First-principles data

At the DD-r2SCAN level, substitutional Ga adjacent to substitutional In in elemental silicon (minimum-energy configuration at every charge state) (remark: the pair may not be bound) shows a double acceptor level (2-/-) above E_v of 1.07 eV, a pressure coefficient of ε(-1/-2) − E_V of -3 meV/GPa and a pressure coefficient of the energy separation from the (-1/-2) level up to the CBM of -14 meV/GPa.
According to HSE06 + a hydrogenic model with r2SCAN's band mass, interstitial Li in 2H-tungsten(IV) sulfide (P6_3/mmc) (remark: a lower state may be missing; this method missed its lab check) has a donor level (0/+) above E_v of 1.51 eV and a donor level (0/+) below E_c of 0.08 eV.
At the r²SCAN level, interstitial O in loosely packed, low-density amorphous InGaZnO4 (5.24 g/cm³) (peroxide site, bond lengths at q = 0: O(1)–Ga 1.94 Å, O(1)–Ga 1.97 Å, O(2)–Zn 1.97 Å, O(2)–In 2.34 Å) (remark: a learned potential made the glass; not checked against measurements, and a related check on crystals missed; one site in one model; includes a lasting rearrangement of the glass) shows a transition level (2-/0) above E_v of 0.81 eV.
According to dielectric-dependent range-separated hybrid r2SCAN, Te-substitutional O in freestanding ML 2H-WTe2 (remark: the defect holds the carrier little better than the perfect sheet does; a charge is only barely stable; such values missed their lab check) has an acceptor level (-/0) above E_v of 1.85 eV, an acceptor level (-/0) below E_c of 0.05 eV and a (0/-1) transition level referenced to vacuum of -3.35 eV.
At the G₀W₀@r2SCAN + r2SCAN relaxation energies level, interstitial Cu in ferroelectric orthorhombic hafnium(IV) oxide (remark: a lower state may be missing; less sure for a partly filled d or f shell; the carriers may be the host's own; the host's gap may be too narrow; not converged with the cell's size; not checked against measurements) shows a double donor level (+/2+) above E_v of 2.17 eV and a transition level (-/+) above E_v of 4.92 eV.
According to G₀W₀@r2SCAN + r2SCAN relaxation energies, interstitial Fe in zirconium(IV) oxide (P4_2/nmc) (remark: a lower state may be missing; less sure for a partly filled d or f shell; the host's gap may be too narrow; not converged with the cell's size; not checked against measurements) has a triple donor level (2+/3+) above E_v of 2.69 eV.
According to HSE06 + a hydrogenic model with r2SCAN's band mass, Ta on the Sr site in cubic perovskite strontium titanium trioxide (remark: spin-orbit coupling matters here, and is left out; less sure for a partly filled d or f shell; the host's gap is unsure) has a triple donor level (2+/3+) above E_v of 3.33 eV, a triple donor level (2+/3+) below E_c of 0.00 eV, a double donor level (+/2+) above E_v of 3.33 eV, a double donor level (+/2+) below E_c of 0.00 eV, a donor level (0/+) above E_v of 3.33 eV and a donor level (0/+) below E_c of 0.00 eV.
According to PBEsol on r2SCAN geometries, an extra Cu atom in amorphous TiO2 (mean over cells' lowest sites) (remark: not checked against measurements; a learned potential made the glass) has a double donor level (+/2+) above E_v of 1.37 eV.
According to r2SCAN+rVV10, an adatom of Al on free-standing monolayer 1T-ZrSe2 (remark: such values missed their lab check) has a double donor level (+/2+) above E_v of 0.22 eV, a double donor level (+/2+) below E_c of 0.62 eV and a (+2/+1) transition level referenced to vacuum of -5.76 eV.
At the dielectric-dependent range-separated hybrid r2SCAN level, As on B's site in free-standing monolayer h-BN (remark: such values missed their lab check) shows a donor level (0/+) above E_v of 0.75 eV and a (+1/0) transition level referenced to vacuum of -7.10 eV.
At the DD-r2SCAN level, F on the O site adjacent to a La vacancy in A-lanthanum sesquioxide (minimum-energy configuration at every charge state) (remark: not checked against measurements) shows a transition level (4-/3-) above E_v of 5.83 eV, a pressure coefficient of ε(-3/-4) − E_V of 22 meV/GPa and a pressure coefficient of the energy separation from the (-3/-4) level up to the CBM of -19 meV/GPa.
At the rev-vdW-DF2 level, freestanding WSi2N4 monolayer with one Si vacancy (remark: a shallow level, mostly set by the cell's size; depends on the cell's size; such values missed their lab check) shows an acceptor level (-/0) above E_v of 0.12 eV, an acceptor level (-/0) below E_c of 1.96 eV and a (0/-1) transition level referenced to vacuum of -5.23 eV.